Computed values

crystal  space group  case  method  cell volume per atom [A^3/atom]
scandium tantalate (ScTaO4)  Cmmm  -1.2% biaxial strain in the (001) plane  DFT-PBE  12